Q: What does r2SCAN+rVV10 give for a bilayer of H-WSeTe (Se-W-Te from the bottom) on H-WSeTe (Te-W-Se from the bottom) sliding from AbA BcB to AbA CaC stacking (site letters run upward through the stack, cations lowercase and anions uppercase) (remark: not checked against measurements)?
A: The shear domain wall energy (Frenkel-Kontorova model) is 0.940 eV/nm, the FK-model line energy of a tensile stacking boundary is 1.460 eV/nm and the width of a tensile domain wall in the Frenkel–Kontorova model is 6.35 nm.

Q: What does r2SCAN+rVV10 give for a bilayer of BiTeCl (Te-Bi-Cl from the bottom) on BiTeCl (Cl-Bi-Te from the bottom) sliding from AcB CaB to AcB AbC stacking (site letters run upward through the stack, cations lowercase and anions uppercase) (remark: not checked against measurements)?
A: The shear domain wall energy (Frenkel-Kontorova model) is 0.534 eV/nm, the FK-model line energy of a tensile stacking boundary is 0.873 eV/nm and the width of a tensile domain wall in the Frenkel–Kontorova model is 4.77 nm.

Q: What does rev-vdW-DF2 give for an antiparallel bilayer of CdCl2 sliding from AbC AcB to AbC BaC stacking (sites lettered from the bottom, anions in capitals) (remark: not checked against measurements)?
A: The shear domain wall energy (Frenkel-Kontorova model) is 0.379 eV/nm, the FK-model line energy of a tensile stacking boundary is 0.654 eV/nm and the width of a tensile domain wall in the Frenkel–Kontorova model is 4.75 nm.

Task: estimate the r2SCAN+rVV10 result for a bilayer of WSSe (S-W-Se from the bottom) on WSSe (Se-W-S from the bottom) sliding from AbA BcB to AbA CaC stacking (under a vertical pressure of 4 GPa, sites lettered from the bottom, anions in capitals) (remark: not checked against measurements).
Answer: shear domain wall energy (Frenkel-Kontorova model) 1.504 eV/nm, FK-model line energy of a tensile stacking boundary 2.387 eV/nm and width of a tensile domain wall in the Frenkel–Kontorova model 4.40 nm